Calculated properties

| formula | method | remark | result |
|---|---|---|---|
| amorphous Si63Sr37 oxynitride with 45% N | r²SCAN with HSE06's shift | a learned potential made the glass | calculated E_Tauc 4.84 eV; n (λ = 633 nm) 1.802 |
| amorphous Ge49Se30S21 | r²SCAN with HSE06's shift | a learned potential made the glass; this method failed a lab check: Tauc gap, between like materials | calculated E_Tauc 0.901 eV |
| a-Al0.58Si0.28Ca0.14O1.57 | r²SCAN with HSE06's shift | a learned potential made the glass | calculated E_Tauc 5.92 eV; n (λ = 633 nm) 1.615 |
| a-Si0.55Mg0.19Zr0.15Al0.11O1.755 | r²SCAN with HSE06's shift | a learned potential made the glass | calculated E_Tauc 5.87 eV; n (λ = 633 nm) 1.659 |
| a-Al0.57Si0.36P0.07O1.75 | r²SCAN with HSE06's shift | a learned potential made the glass | calculated E_Tauc 6.36 eV; n (λ = 633 nm) 1.552 |
| a-Ba0.34Zr0.08Te0.58O1.66 | r²SCAN with HSE06's shift | a learned potential made the glass | calculated E_Tauc 3.81 eV; n (λ = 633 nm) 1.969 |
| glassy La2O3/Ta2O5-doped HfO2 (18.5 mol% La2O3 and 4.9 mol% Ta2O5) | r²SCAN with HSE06's shift | a learned potential made the glass | calculated E_Tauc 5.29 eV; n (λ = 633 nm) 2.069 |
| a-Al0.94Nb0.06O1.56 | r²SCAN with HSE06's shift | a learned potential made the glass | calculated E_Tauc 4.44 eV; n (λ = 633 nm) 1.718 |
| a-Hf0.59Sc0.25Lu0.16O1.795 | r²SCAN with HSE06's shift | a learned potential made the glass | calculated E_Tauc 5.50 eV; n (λ = 633 nm) 2.044 |
| a-As27Ge32S14Te27 | r²SCAN with HSE06's shift | a learned potential made the glass; this method failed a lab check: Tauc gap, between like materials | calculated E_Tauc 0.726 eV |
| a-Bi0.34Ti0.07Te0.59O1.83 | r²SCAN with HSE06's shift | a learned potential made the glass | calculated E_Tauc 3.63 eV; n (λ = 633 nm) 2.256 |
| a-Si0.44Ti0.3Nb0.26O2.13 | r²SCAN with HSE06's shift | a learned potential made the glass | calculated E_Tauc 4.45 eV; n (λ = 633 nm) 1.882 |
| amorphous La86Sc14 oxide | r²SCAN with HSE06's shift | a learned potential made the glass | calculated E_Tauc 4.88 eV; n (λ = 633 nm) 2.096 |
| a-Ti0.88Zr0.12O2 | r²SCAN with HSE06's shift | a learned potential made the glass | calculated E_Tauc 4.08 eV; n (λ = 633 nm) 2.387 |
| a-Zr0.85Hf0.15O2 | r²SCAN with HSE06's shift | a learned potential made the glass | calculated E_Tauc 5.10 eV; n (λ = 633 nm) 2.180 |
| a-Hf0.53Si0.24Nb0.23O2.115 | r²SCAN with HSE06's shift | a learned potential made the glass | calculated E_Tauc 4.48 eV; n (λ = 633 nm) 1.954 |